- MnV2SbO8 [Cmmm, No. 65]: r²SCAN+U C44 38.4 GPa, C55 121 GPa, C66 62.5 GPa
- MgMoO4 [Cmcm, No. 63]: DFT-r2SCAN C11 195 GPa, C12 51.8 GPa, C13 36.3 GPa, C22 106 GPa, C23 28.7 GPa, C33 90.6 GPa
- TmCoSi2 [Cmcm]: DFT-r2SCAN C11 202 GPa, C12 93.7 GPa, C13 74.0 GPa, C22 230 GPa, C23 127 GPa, C33 238 GPa
- AlP3N3HBr4Cl6 [P-1, No. 2]: r²SCAN+rVV10 C44 5.7 GPa, C55 3.8 GPa, C66 5.9 GPa, C14 -0.1 GPa, C15 1.0 GPa, C16 0.9 GPa